Calculated properties

Formula  System  Functional  Remark  Result
a-SiO2 (4.1 OH/nm²)  reaction O-H* + Hf(NMe2)4 → O-Hf(NMe2)3* + HNMe2 (Hf(NMe2)4 = tetrakis(dimethylamido)hafnium) at a full inhibitor layer of (3-aminopropyl)triethoxysilane (bound by APTES + H* → SiC7H18NO2* + C2H6O; 1.4 per nm²), supercell area 1.45 nm², p_gas = 10 Pa  transition-state theory on r²SCAN+rVV10  not checked against measurements; from a constrained structure, not a true saddle; one patch of a glass that a learned potential made; the slab has a lower form; with estimated vibrations  log10 of the net rate per site in s⁻¹, ignoring competing reactions (150 °C) 1.7; log10 of the net rate per site in s⁻¹, ignoring competing reactions (250 °C) 0.8; log10 of the net rate per site in s⁻¹, ignoring competing reactions (350 °C) 0.3
clean Si(100)-p(2×2) with buckled dimers  reaction PH2(tBu) → PH(tBu)* + H* (PH2(tBu) = (tert-butyl)phosphine), supercell area 1.18 nm², p_gas = 10 Pa  transition-state theory on r²SCAN+rVV10  this method missed its lab check on sticking probabilities; a by-product's leaving isn't counted; a lower path may exist; the product can fall back, so it assumes a further step that takes 1 s  log10 of the net rate per site in s⁻¹, ignoring competing reactions (150 °C) 4.4; log10 of the net rate per site in s⁻¹, ignoring competing reactions (250 °C) 4.4; log10 of the net rate per site in s⁻¹, ignoring competing reactions (350 °C) 4.2; log10 of the net rate per site in s⁻¹, ignoring competing reactions (450 °C) 2.8